First-principles data

Within r2SCAN, a (1 0 0)-oriented surface of Ba2V2Te2O11 (P21/m, monoclinic) (2 O termination above 2 Ba, from the bulk band edges) is found to have an E_vac − E_VBM of 5.86 eV.
Bi2Te3 (R3m) was studied in r2SCAN+rVV10, where its monolayer electron affinity χ equals 4.39 eV, its monolayer thickness excluding van der Waals radii equals 7.62 angstrom, its lattice strain on going from bulk to free-standing monolayer equals -0.2 %, its bulk layer spacing d equals 10.71 angstrom and its minimum interlayer atom–atom distance equals 3.99 angstrom.